At the the Bethe-Salpeter equation (on r2SCAN's bands) level, AlCs3Ge2O7 in #15 shows a first bright exciton's total oscillator strength of 0.35 per nm³, an energy of the lowest singlet exciton relative to the lowest triplet of 251.5 meV, a polarization-maximized oscillator strength of the lowest bright excitonic transition of 1.0 per nm³, a lowest singlet exciton binding energy from the Bethe–Salpeter equation of 0.960 eV, an energy of the first bright exciton relative to the lowest singlet exciton of 36 meV and an energy difference ΔE between the first non-dark singlet state and the lowest singlet state of 36 meV.